First-principles data

DFT-r2SCAN run on Be3Hf2O7 in P-42_1m, tetragonal finished: volume per atom = 9.1 Å³ per atom
DFT-r2SCAN run on Na7Bi2Nb5O21 in R3, interstitial Cu finished: binding energy for single-Cu insertion = -0.13 eV, ΔV on adding one Cu atom = 20.4 Å3, change in total cell magnetisation on addition of one copper atom = 1 Bohr magnetons
r2SCAN+D4 run on CuTe2I in P2_1/c, monoclinic finished: ρ = 5.80 g/cc, decomposition energy (negative if stable) = -25 meV per atom
r2SCAN+rVV10 run on Li2SnI4 in R-3m, rhombohedral finished: ρ = 4.23 g/cc, decomposition energy (negative if stable) = 18 meV per atom, energy of cohesion = 2.78 eV/atom